Crystal  Space group  Theory  Remark  Result
bismuth manganese indium oxide Bi2MnInO6  P1  r2SCAN+U and HSE06  signs depend on the cell's orientation  piezoelectric charge coefficient d21 10.9 pC/N; piezoelectric charge coefficient d22 13.1 pC/N; piezoelectric charge coefficient d23 -13.8 pC/N; piezoelectric charge coefficient d24 3.2 pC/N; piezoelectric charge coefficient d25 3.0 pC/N; piezoelectric charge coefficient d26 -11.8 pC/N
ZnInAsSe  R3m  r2SCAN+rVV10 and r2SCAN  signs depend on the cell's orientation  piezoelectric charge coefficient d15 0.1 pC/N; piezoelectric charge coefficient d22 0.7 pC/N; piezoelectric charge coefficient d31 0.5 pC/N; piezoelectric charge coefficient d33 -0.4 pC/N
BaSi7P10  P1  DFT-r2SCAN  signs depend on the cell's orientation  piezoelectric charge coefficient d11 1.1 pC/N; piezoelectric charge coefficient d12 0.8 pC/N; piezoelectric charge coefficient d13 -1.8 pC/N; piezoelectric charge coefficient d14 0.1 pC/N; piezoelectric charge coefficient d15 5.2 pC/N; piezoelectric charge coefficient d16 0.1 pC/N
strontium calcium silicide SrCa3Si2  Pmc21  DFT-r2SCAN  signs depend on the cell's orientation  piezoelectric charge coefficient d15 9.6 pC/N; piezoelectric charge coefficient d24 -6.0 pC/N; piezoelectric charge coefficient d31 2.1 pC/N; piezoelectric charge coefficient d32 -6.6 pC/N; piezoelectric charge coefficient d33 6.0 pC/N